{"formula": "HfSi3O8", "sg": "C2/m", "xc": "mTASK", "calculated smallest valence-to-conduction band gap at the same k-point [eV]": 5.361}
{"formula": "SnBi4S7", "sg": "P-3m1", "case": "+2.4% uniaxial strain along [11-20]", "xc": "PBE0", "calculated smallest valence-to-conduction band gap at the same k-point [eV]": 1.671}
{"formula": "Mg2TiSe4", "sg": "Fd-3m", "case": "at 1.5 GPa", "xc": "r²SCAN+D3(BJ)", "calculated smallest valence-to-conduction band gap at the same k-point [eV]": 1.684}
{"formula": "InAl5As3Sb3", "sg": "P3m1", "case": "-1.5% biaxial strain in the (11-20) plane, other dimensions held", "xc": "HSE", "calculated smallest valence-to-conduction band gap at the same k-point [eV]": 1.115, "total energy per atom referenced to zero strain [meV atom⁻¹]": 5.874, "average in-plane stress (tensile positive) [GPa]": -2.394}
{"formula": "Cu2GeS2Te", "sg": "Imm2", "xc": "HSE", "calculated smallest valence-to-conduction band gap at the same k-point [eV]": 1.290, "reciprocal of the direction-averaged inverse hole effective mass [m_0]": 0.310}
{"formula": "H", "sg": "P6_3/mmc", "case": "at 2 GPa", "xc": "sX-LDA", "calculated smallest valence-to-conduction band gap at the same k-point [eV]": 8.250, "experiment": "H2 (solid, P63/mmc): optical gap 10.9 eV (electronic excitation threshold at zero pressure)"}
{"formula": "Sn2Si3Ge3", "sg": "Pm", "xc": "LDA", "remark": "doubtful: the gap is so narrow that the bands may be crossed or inverted", "calculated smallest valence-to-conduction band gap at the same k-point [eV]": 0.106}
{"formula": "Rb2NbSeCl5", "sg": "I4mm", "case": "at 6 GPa", "xc": "HSEsol", "calculated smallest valence-to-conduction band gap at the same k-point [eV]": 2.149}